Simulation summary

Task: estimate the r2SCAN result for Pt2ZnSi2 (space group C2/m).
Answer: mean distance from the Pt site to its 9 nearest neighbours 2.615 Å